Computed values

1. bare Ru(0001), TiI4 adsorbed on a full inhibitor layer of aniline (bound by aniline → C6H6N* + ½ H2; 1.9 per nm²), 1.57 nm² cell: transition-state theory on r2SCAN+rVV10 (remark: not checked against measurements; with estimated vibrations) Arrhenius activation energy of molecular desorption (400 °C) 3.49 eV, log10 of the prefactor of molecular desorption in s⁻¹ (400 °C) 18.2, log10 of the rate constant of molecular desorption in s⁻¹ (250 °C) -15.4, log10 of the rate constant of molecular desorption in s⁻¹ (400 °C) -7.9, log10 of the rate constant of molecular desorption in s⁻¹ (550 °C) -3.2
2. a-SiO₂ (4.1 OH/nm²), MoCl5 adsorbed on a full inhibitor layer of phenol (bound by phenol + OH* → C6H5O* + H2O; 4.1 per nm²), less one molecule per cell,, lateral cell area: 1.45 nm²: transition-state theory on optB88-vdW//r2SCAN+rVV10 (remark: not checked against measurements; one patch of a glass that a learned potential made; the slab has a lower form; with estimated vibrations) Arrhenius activation energy of molecular desorption (400 °C) 0.73 eV, log10 of the rate constant of molecular desorption in s⁻¹ (250 °C) 9.5, log10 of the rate constant of molecular desorption in s⁻¹ (400 °C) 11.1, log10 of the rate constant of molecular desorption in s⁻¹ (550 °C) 12.1
3. a-HfO₂ with chemisorbed Mo(NtBu)2(NMe2) (OH: 6.7 nm⁻², bound through O, formed from Mo(NtBu)2(NMe2)2 + O-H* with HNMe2 released), H2 adsorbed, lateral cell area: 2.39 nm²: transition-state theory on optB88-vdW//r2SCAN+rVV10 (remark: not checked against measurements; one patch of a glass that a learned potential made; the reference surface relaxed to a lower form) Arrhenius activation energy of molecular desorption (250 °C) 0.01 eV, log10 of the rate constant of molecular desorption in s⁻¹ (150 °C) 12.6, log10 of the rate constant of molecular desorption in s⁻¹ (250 °C) 12.6, log10 of the rate constant of molecular desorption in s⁻¹ (350 °C) 12.6, log10 of the rate constant of molecular desorption in s⁻¹ (450 °C) 12.6
4. clean (110) facet of W, HfCl4 adsorbed on a full inhibitor layer of (3-aminopropyl)triethoxysilane (bound by APTES → SiC7H18NO2* + C2H5O*; 1.3 per nm²), lateral cell area: 1.48 nm²: transition-state theory on r2SCAN+rVV10 (remark: not checked against measurements; the adsorbed precursor has a lower state, perhaps behind a barrier; the reference layer relaxed to a lower form; with estimated vibrations) Arrhenius activation energy of molecular desorption (250 °C) 0.38 eV, log10 of the prefactor of molecular desorption in s⁻¹ (250 °C) 16.5, log10 of the rate constant of molecular desorption in s⁻¹ (150 °C) 11.9, log10 of the rate constant of molecular desorption in s⁻¹ (250 °C) 12.8
5. bare TiN(100) surface, H2 adsorbed on a full inhibitor layer of trichloro(propyl)silane (bound by Si(nPr)Cl3 → SiC3H7Cl2* + Cl*; 1.7 per nm²), lateral cell area: 1.78 nm²: transition-state theory on optB88-vdW//r2SCAN+rVV10 (remark: r2SCAN+rVV10 missed its lab check on layers' densities and losses) Arrhenius activation energy of molecular desorption (250 °C) 0.18 eV, log10 of the rate constant of molecular desorption in s⁻¹ (150 °C) 12.5, log10 of the rate constant of molecular desorption in s⁻¹ (250 °C) 12.9